Computed values

crystal, case, functional, remark, desorption energy of the etch product [eV]
amorphous AlOF, "reaction Al(hfac)* + 2 F* → Al vacancy + AlF2(hfac)(g) at a top Al atom (originally bonded to 4 F and 2 O), in a rebuilt form of the surface, 1.39 nm² cell", ωB97M-V//r2SCAN+rVV10, not checked against measurements; a state may be metastable; one site of one small amorphous model, 4.89
β-ZrF4(-111), "reaction Zr(CH3)3* + F* → Zr vacancy + ZrF(CH3)3(g) at a top Zr atom (originally bonded to 6 F), 1.80 nm² cell", RPBE//r2SCAN+rVV10, not checked against measurements, -0.49
ZnF2(110), "reaction Zn(acac)2* → Zn vacancy + Zn(acac)2(g) at a top Zn atom (originally bonded to 5 F), 1.65 nm² cell", rev-vdW-DF2//r2SCAN+rVV10, not checked against measurements; a state may be metastable; crowded by its periodic images, 2.08
ZnCl2(100) (δ polymorph), "reaction Zn(HCOO)* + Cl* → Zn vacancy + ZnCl(HCOO)(g) at a top Zn atom (originally bonded to 4 Cl), 1.82 nm² cell", r2SCAN+rVV10, not checked against measurements, 2.88
non-crystalline GaF3, "reaction Ga(CH3)* + 2 F* → Ga vacancy + GaF2(CH3)(g) at a top Ga atom (originally bonded to 5 F), 1.39 nm² cell", RPBE//r2SCAN+rVV10, not checked against measurements; one site of one small amorphous model, 1.87
LaF3(0001) surface, "reaction La(Me2amd)2* + F* → La vacancy + LaF(Me2amd)2(g) (Me2amd = N,N'-dimethylacetamidinate) at a top La atom (originally bonded to 9 F), 1.33 nm² cell", rev-vdW-DF2//r2SCAN+rVV10, not checked against measurements; a state may be metastable, 4.59
non-crystalline HfF4, "reaction Hf(hfac)4* → Hf vacancy + Hf(hfac)4(g) at a top Hf atom (originally bonded to 6 F), 1.39 nm² cell", HSE06-D3(BJ)//r2SCAN+rVV10, not checked against measurements; a state may be metastable; crowded by its periodic images; one site of one small amorphous model, 1.31
HfF4(100) surface, "reaction HfH4* → Hf vacancy + HfH4(g) at a top Hf atom (originally bonded to 6 F), 1.52 nm² cell", RPBE//r2SCAN+rVV10, not checked against measurements, 2.26
MgO(100) at zero adsorbate coverage, "reaction Mg(acnac)2* + 2 H* (on O) → Mg vacancy holding 2 H + Mg(acnac)2(g) (acnac = 4-iminopent-2-en-2-olate) at a top Mg atom (originally bonded to 5 O), 1.41 nm² cell", ωB97M-V//r2SCAN+rVV10, not checked against measurements, 2.91
chlorinated (-111)-oriented slab of monoclinic HfO2 with 9.2 × 10¹⁴ chlorine atoms per cm², "reaction Hf(CH3)* + 3 Cl* → Hf vacancy + HfCl3(CH3)(g) at a top Hf atom (originally bonded to 4 O and 3 Cl), 1.31 nm² cell", ωB97M-V//r2SCAN+rVV10, not checked against measurements; includes the strain of a crowded layer; may include a rearrangement of the surface, 1.80
InF3(01-12), "reaction InI* + 2 F* → In vacancy + InF2I(g) at a top In atom (originally bonded to 6 F), 1.17 nm² cell", HSE06-D3(BJ)//r2SCAN+rVV10, not checked against measurements, 4.52
ScF3(100) (6-fold coordinated site), "reaction Sc(CH3)3* → Sc vacancy + Sc(CH3)3(g) at a top Sc atom (originally bonded to 6 F), 1.62 nm² cell", HSE06-D3(BJ)//r2SCAN+rVV10, not checked against measurements; includes a rearrangement of the surface; the vacancy's form may be peculiar to r2SCAN+rVV10, 4.37
NiCl2(10-14), "reaction Ni(DME)* + 2 Cl* → Ni vacancy + NiCl2(DME)(g) (DME = 1,2-dimethoxyethane) at a top Ni atom (originally bonded to 5 Cl), 1.44 nm² cell", ωB97M-V//r2SCAN+rVV10, not checked against measurements, 3.30
MgCl2(10-14) surface, "reaction Mg(C2H5)* + Cl* → Mg vacancy + MgCl(C2H5)(g) at a top Mg atom (originally bonded to 5 Cl), 1.56 nm² cell", RPBE//r2SCAN+rVV10, not checked against measurements, 1.33
bare bixbyite In2O3(111) surface, "reaction In(CH3COO)3* + 3 H* (on O) → In vacancy holding 3 H + In(CH3COO)3(g) at a top In atom (originally bonded to 5 O), 1.78 nm² cell", RPBE//r2SCAN+rVV10, not checked against measurements; a state may be metastable, 1.02
"fluorinated α-Al2O3(0001), with 15.3 F per nm²", "reaction Al(HCOO)3* → Al vacancy + Al(HCOO)3(g) at a top Al atom (originally bonded to 3 O and 3 F), 1.37 nm² cell", r2SCAN+rVV10, not checked against measurements, 3.16